Calculated properties

DFT-PBE predicts that BaHf(BO3)2 (space group R-3) has a computed least direct gap of 4.86 eV.